{"compound": "the gas-phase dissociative ionization e⁻ + WF6(NHMe2) → WF5(NHMe2) + F⁺ + 2 e⁻", "method": "B2GP-PLYP-D3(BJ)//ωB97X-D3(BJ)", "remark": "not checked against measurements", "thermochemical threshold E_th(0 K) [eV]": 21.25}
{"compound": "tantalum", "space_group": "Im3̄m", "system": "cobalt diffusing by the vacancy mechanism, on Ta's site, paired with a vacancy of Ta", "method": "r²SCAN", "Q_B(Co, TS) from Bader charge analysis [e]": -0.58, "Co magnetic moment at the saddle point [μ_B]": 1.71, "saddle-point relaxation volume [Å^3]": -12.5, "nearest cobalt-tantalum distance at the transition state [angstrom]": 2.69}
{"compound": "vitreous SrTiO₃", "system": "reaction Ti-O + H2O → Ti-OH + H-O of one molecule with one Ti-O bond, at one 1.78 Å bond picked as typical, with the attacked Ti bonded to 4 O, and the leaving O to 1 Ti and 3 Sr at angles of 99°, 108° and 133° to the bond, in the product", "method": "r²SCAN+rVV10", "remark": "a learned potential made the glass; other bonds change too; the attacked bond doesn't fully break", "QTAIM charge of the attacked Ti center [e]": 2.19, "AIM charge on the departing oxygen atom [e]": -1.38, "QTAIM charge of the molecule's O atom [e]": -1.36, "Bader charge q(H) of the transferred atom [e]": 0.62}
{"compound": "antipolar orthorhombic Pbca Hf₀.₅Zr₀.₅O₂ with a gadolinium cation fraction of 6.25% and a compensating oxygen-vacancy concentration of 1.56% of O sites", "system": "clamped to the polar phase's (111) plane at +3% biaxial strain, in its own lowest orientation, one quasi-random Hf15Zr15Gd2O63 cell", "method": "r²SCAN+rVV10", "remark": "not checked against measurements", "relative energy with respect to the ferroelectric Pca2_1 film [meV per formula unit]": -13.5}
{"compound": "a free-standing (11-20) film of 10 cation layers cut from wurtzite (P63mc) AlN", "system": "with 1 HF taken up on each face per 27 Å² cell", "method": "one-shot HSE06 on r²SCAN+rVV10 orbitals and geometries", "remark": "not checked against measurements; sensitive to the arrangement of H; the k-mesh can miss a band edge", "EA (bulk band edge, mean of both faces) [eV]": 2.27}
{"compound": "amorphous SiO2 of ordinary density, built by bond switching", "system": "one triplet O2 molecule, at one cell's bottleneck, in a ring of 7 Si and 7 O atoms, centred 2.36 Å from the nearest atom of the undisturbed glass, closest contact O to O 2.48 Å", "method": "r²SCAN on r²SCAN+rVV10 geometries", "remark": "the same calculation in r2SCAN+rVV10 missed its lab check on average over such films; the glass is a bond-switching model; the search can miss sites where the gas takes an electron or reacts", "E_TS − E_gas for permeation (TS: highest point of the easiest path through the glass, gas: free-gas reference state) [eV]": 0.95, "energy barrier for diffusion along the easiest path through the glass (highest point minus lowest-energy site) [eV]": 1.05}
{"compound": "Be + W system (two neutral atoms in free space)", "system": "lowest electronic state found, spin-unrestricted", "method": "scalar-relativistic r²SCAN", "⟨S^2⟩ at 0.45 Å separation": 2.01, "⟨S^2⟩ at 0.5 Å separation": 2.01, "⟨S^2⟩ at 0.6 Å separation": 2.02, "⟨S^2⟩ at 0.7 Å separation": 2.03, "⟨S^2⟩ at 0.8 Å separation": 2.04, "⟨S^2⟩ at 0.9 Å separation": 2.06}
{"compound": "loss of one H atom from adsorbed CH₃OH to the Ru(101̄1) surface, leaving CH₂OH* and H*", "method": "harmonic transition-state theory on optB88-vdW//rev-vdW-DF2", "remark": "the same calculation in rev-vdW-DF2 missed its lab check on barriers", "log10 k_fwd (s⁻¹) at 200 °C": 6.7, "log10 k_fwd (s⁻¹) at 300 °C": 7.6, "log10 k_fwd (s⁻¹) at 400 °C": 8.2, "log10 of the backward rate constant in site⁻¹ s⁻¹ at 300 °C and unit coverages": 5.1, "base-10 logarithm of the reactive sticking coefficient at 300 °C": -1.4}